[r2SCAN] amorphous In-Ga-Zn oxide (In:Ga:Zn = 3:1:1), In atom (neighbours O at 2.08, 2.12, 2.14, 2.15 and 2.22 Å; nearest metal Zn at 3.27 Å; 2.44 Å from the defect) at an O vacancy (charge +2; the missing O was bonded to 3 In; nearest metals In at 2.4 Å, In at 2.5 Å, In at 3.0 Å, Zn at 3.1 Å and In at 3.2 Å) (remark: such values missed their lab check, which had only other elements; a learned potential made the glass): C_Q(¹¹⁵In) = 269 MHz, quadrupolar asymmetry = 0.62
[HSE06 on r2SCAN geometries] amorphous In-Ga oxide (In:Ga = 1:2), In atom (bonded to 6 O at 2.15 to 2.28 Å), defect-free, quenched sample 4 (remark: such values missed their lab check, which had only other elements; a learned potential made the glass): C_Q(¹¹⁵In) = -114 MHz
[HSE06 on r2SCAN geometries] amorphous indium gallium oxide with an atomic In:Ga ratio of 2:1, In atom (bonded to 5 O and 1 H; to 6 O without the defect; 2.00 Å from the defect) at an O vacancy with one H 2.6 Å away (charge -1; as H on metal; the missing O was bonded to 3 In and 1 Ga; the metals nearest to the vacant site are In at 1.7 Å, Ga at 2.2 Å, In at 2.2 Å, Ga at 2.5 Å and Ga at 3.5 Å) (remark: such values missed their lab check, which had only other elements; a learned potential made the glass; metals trap two of the electrons, and in HSE06 such forms are almost never as stable as charge +1): C_Q(¹¹⁵In) = 275 MHz
[r2SCAN] amorphous 2:3:1 indium-gallium-zinc oxide, In atom (bonded to 5 O at 2.05 to 2.23 Å), quenched sample no. 8, free of defects (remark: such values missed their lab check, which had only other elements; a learned potential made the glass): C_Q(¹¹⁵In) = 335 MHz, quadrupolar asymmetry = 0.46